formula & space group & method & result \\
\hline
MnYBr & P$\bar{3}$m1 & r2SCAN+rVV10 & formation energy -1.00 eV/atom \\
CrSO$_{4}$ & Cmcm & r2SCAN+U & volume 12.1 Å³/atom \\
Cu$_{2}$Ag$_{2}$AsO$_{6}$ & C2/m & r2SCAN+U & states at the Fermi level 0.41 per eV per atom \\
C$_{7}$H$_{11}$Cl$_{4}$N$_{2}$Sb & C2/c & r2SCAN+rVV10 shifted to the HSE06 gap & onset of direct absorption at 1 per μm 4.27 eV; calculated onset above band gap 0.15 eV; onset of direct absorption at 10 per μm 4.32 eV; direct absorption at 589 nm 0.00 per μm; efficiency of an ideal solar cell 0.5 μm thick by direct absorption 0.0 % \\
TlCmTe2 & R-3m & r2SCAN+rVV10 & distance to the next valence band of its spin 0.74 eV \\
Ca3Ni4In7 & C2/m & r2SCAN meta-GGA & mean Bader charge (Ca) 1.37 e; mean Bader charge (Ni) -0.73 e; mean Bader charge (In) -0.17 e \\
Sc4Sb3P & Cmmm & r2SCAN meta-GGA & states at Fermi level with spin-orbit coupling 0.15 per eV per atom \\
USrBr$_{6}$ & C2/c & r2SCAN+rVV10 & sizes of spin moments (with spin-orbit coupling, U) 1.82 μB; net spin moment (with spin-orbit coupling) 1.90 μB per formula unit \\